Calculated properties

HSE06 hybrid DFT run on monoclinic Pb2O3 (space group P21/c, monoclinic) finished: formation energy = -0.87 eV per atom [lab value: formation enthalpy = -491.7 kJ/mol (298 K)]
r2SCAN meta-GGA run on Cd2Si3Se8 (space group P-4) finished: density = 4.44 g/cm³, energy above competing phases = 27 meV/atom, cohesive energy = 3.37 eV/atom